| Formula | Space group | Theory | Calculated bandgap energy [eV] |
|---|---|---|---|
| monoclinic HfSe₂I₂ | C2/m, no. 12 | DFT (LDA) | 1.12 |